[r2SCAN meta-GGA] Ni₃CoGe₂Si₂ (Pm, no. 6): average Co-site bond length (10 nearest neighbors) = 2.488 Å